Computed values

Task: estimate the r²SCAN result for Zr3V3N4 (R32).
Answer: heat of formation -1.24 eV atom⁻¹

Task: estimate the r2SCAN+rVV10 result for CoPS$_{4}$ (C2/m, monoclinic).
Answer: heat of formation -0.47 eV atom⁻¹

Task: estimate the r²SCAN result for Ta$_{4}$NiIr$_{7}$ (C2/m, monoclinic).
Answer: heat of formation -0.65 eV atom⁻¹

Task: estimate the r2SCAN+SOC result for LiCu$_{2}$VSe$_{4}$ (P$\bar{4}$2m, tetragonal).
Answer: heat of formation -0.76 eV atom⁻¹